formula; symmetry; system; functional; result
H1 Se1 Y1; #194; temperature: 300, carriers: holes, doping: 19; AMSET in r2SCAN with spin-orbit coupling; "μ_p at 300 K from AMSET 128 cm²/(V s); Seebeck coefficient calculated with AMSET at 300 K and a hole concentration of 10¹⁹ cm⁻³ 179 μV K⁻¹; (S²σ)_max for hole doping (AMSET, T = 300 K) 9.1 μW/(cm K²)"
Cs1 Na1 O3 Sn2; #155; -; r2SCAN+rVV10; calculated bandgap energy 1.9 eV